Calculated properties

Formula  Case  Theory  Remark  Result
elementary step CNH₂* → CNH* + H* on the Ru/Si-terminated (110) surface of RuSi in the CsCl structure type  -  optB88-vdW//rev-vdW-DF2  not checked against measurements  reaction energy (each species adsorbed separately) 0.18 eV
amorphous Al₂O₃ surface with an OH density of 7.2 nm⁻²  reaction O-H* + BuCCH → O-(BuCCH·H)* (BuCCH = 1-hexyne), surface cell area 1.11 nm²  ωB97M-V//r²SCAN+rVV10  not checked against measurements; includes a surface proton's move; one patch of a glass that a learned potential made; other bonds change too; the slab has a lower form  reaction energy (from the separated reactants to the adsorbed products) -0.78 eV
the reaction cyclo[CCCH(O)CHCHCH]* → CHCHCHCCCHO* on Mo(110)  -  r²SCAN+rVV10//rev-vdW-DF2  not checked against measurements  reaction energy (each species adsorbed separately) -0.77 eV
amorphous SiO₂ surface with an OH density of 4.1 nm⁻²  reaction [C2H3O2]* + MoOF4 → F* + [C2H3O2]MoOF3 at a full inhibitor layer of acetic acid (bound by AcOH + OH* → C2H3O2* + H2O; 3.4 per nm²), less one molecule per cell,, surface cell area 1.45 nm²  rev-vdW-DF2//r²SCAN+rVV10  not checked against measurements; one patch of a glass that a learned potential made; the slab has a lower form  reaction energy (from the separated reactants to the adsorbed products) -0.87 eV; reaction energy (from the separated reactants to the separated products) -0.20 eV